Computed values

ScSb3Se4Te2 in Cm, sheet, 1 layer
functional: DFT-LDA
remark: doubtful
EA: 4.99 eV

trigonal Bi2La3S in P-3m1, (11-20) surface plane, 8.9 Å film
functional: r²SCAN
surface formation energy: 0.87 J/m2

rhombohedral AuBa2P in R-3m
functional: r2SCAN+D3(BJ)
electron effective mass m*: 0.35 m_0

tetragonal Rh5ScMg4 in P4/mmm
functional: rMS-RPBEl
remark: doubtful: it includes the strain energy of another functional's geometry
formation energy per atom: -0.54 eV atom⁻¹

trigonal InSiTe3 in P-31m, substitutional Tl on the Si site, 16.7% Tl
functional: r2SCAN+D3(BJ)
unit-cell parameter a: 7.155 angstrom
c-axis lattice parameter: 7.153 angstrom
⟨d⟩ from the doped site to its 4 NNs: 2.748 angstrom
relative change in volume per atom: 1.418 %

cubic Mo5Ta3 in Im-3m, neutral H interstitial, 32-atom cell
functional: mBEEF
density of states within about 0.4 eV of the Fermi energy: 0.542 states/eV per atom

monoclinic Al5Co2Ti4 in P2/m
functional: r²SCAN
bulk modulus B0: 127 GPa

4H-NbSe2 in P-6m2, substitutional Na on the Nb site (site 1 of 3), 1 in 16
functional: PET-MAD-S 1.6 (machine-learned potential)
remark: doubtful: it includes the strain energy of another functional's geometry
substitution energy E_sub: 3.10 eV

In2S2Se, atomically thin sheet
functional: PBEsol+D3
ionization potential (IP): 6.51 eV

monoclinic ordered MoSi0.5Ge1.5 in Cm, (0 1 0) surface plane, 4.9 Å film
functional: r²SCAN
work function φ: 4.75 eV

monoclinic Sn2SrCs2Se4 in C2/m
functional: r2SCAN+D3(BJ)-ATM
formation energy per atom: -1.27 eV atom⁻¹

tetragonal Zn5PdPt4 in P4/mmm, (1 1 0) surface plane, 4.0 Å film
functional: GGA-PBEsol
work function φ: 4.87 eV

trigonal Cs2SiH6 in P-3m1, (11-20) surface plane, 11.5 Å film
functional: r²SCAN
EA: 1.45 eV

orthorhombic IrCr in Pmma, (1 0 0) surface plane, 10.4 Å film
functional: rMS-RPBEl
density of states within about 0.2 eV of the Fermi energy: 1.013 states/eV per atom

rhombohedral ordered Cd0.8Zn0.2S0.8Se0.2 in R3m
functional: HSE
unit-cell parameter a: 4.134 angstrom
c-axis lattice parameter: 50.70 angstrom
density ρ: 4.794 g/cm³
mean nearest-neighbor separation: 2.499 angstrom
shortest interatomic contact: 2.344 angstrom

ScIn2Hf4N7 in C2/m, Ge substituting for In, 1 in 4
functional: HSE12
density of states within about 0.4 eV of the Fermi energy: 0.115 states/eV per atom